First-principles data

Cu5Al4 (I4/mmm), -3% [100] uniaxial strain / rSCAN / theoretical band gap: 0.00 eV
MnFe8Co3Pt4 (P4mm) / GGA-PBEsol / theoretical band gap: 0.00 eV
Eu2PtCuAl4 (Amm2) / HSEsol / theoretical band gap: 0.00 eV
PtCoCu6 (P4/mmm) / GGA-PBEsol / theoretical band gap: 0.00 eV
CsKTeSe (P3m1), +1.2% [11-20] uniaxial strain / HSE / theoretical band gap: 1.54 eV
CdMoF6 (R-3), -1.6% equibiaxial strain in (0001) / PBEsol0 / theoretical band gap: 2.94 eV
carbon dioxide (CO2) (Pbcn), under 2 GPa pressure / DFT-LDA / theoretical band gap: 6.64 eV
Ni7Ge (P-6m2) / rVV10 / theoretical band gap: 0.00 eV
Eu2SnSeTe2 (Immm) / HSE / theoretical band gap: 0.93 eV
Sn4Si3Ge (P3m1) / AM05 (remark: doubtful: the gap is so narrow that the bands may be crossed or inverted) / theoretical band gap: 0.09 eV
FeCo9Ni2 (P3m1) / HSE03 / theoretical band gap: 0.00 eV
ScPd3B (Pm-3m) / PBEsol+DMFT / theoretical band gap: 0.00 eV